First-principles data

Calculations on Cr1 Hf1 Mn1 (Imma) with r²SCAN yield a computed E_gap of 0.0 eV.
With HSE06, we obtain for H5 Na3 Ni1 (Cmcm) a computed E_gap of 1.6 eV.
With HSE06, we obtain for Br2 Cl1 (Cmcm) a computed E_gap of 0.0 eV.
Calculations on Tl3LaCl6 (P21/c) with HSE06 yield a computed E_gap of 4.8 eV.
With r²SCAN, we obtain for TaW4Mo (P21/m) a computed E_gap of 0.0 eV.
With GW (G0W0 from r2SCAN), we obtain for Cs2PdSb2 (Cmcm) a computed E_gap of 1.5 eV.
Calculations on Be1 Pu1 Rb1 Se3 (P21/m) with HSE06 yield a computed E_gap of 2.1 eV.
With HSE06, we obtain for Cs3 S4 Sb1 (Pnma) a computed E_gap of 3.4 eV.
Calculations on Hg1 Rb1 Te1 (Imm2) with HSE06 yield a computed E_gap of 0.0 eV.
Calculations on Cl6 Cu1 Mg1 Rb1 (C2) with HSE06 yield a computed E_gap of 1.4 eV.
Calculations on Ca3Y3Pt4 (Amm2) with r²SCAN yield a computed E_gap of 0.0 eV.
Calculations on Br1 I1 Nb2 S2 (Imm2) with HSE06 yield a computed E_gap of 0.9 eV.
Calculations on Ag5 Bi1 Se4 (C2/m) with HSE06 yield a computed E_gap of 0.4 eV.
Calculations on Na2PaTe3 (C2/m) with HSE06 yield a computed E_gap of 2.3 eV.
Calculations on Ca2 O6 Re1 Ti1 (P21/m) with HSE06 yield a computed E_gap of 2.2 eV.
Calculations on K2 O4 Tm1 Y1 (P2/m) with HSE06 (remark: 4f levels left out) yield a computed E_gap of 5.6 eV.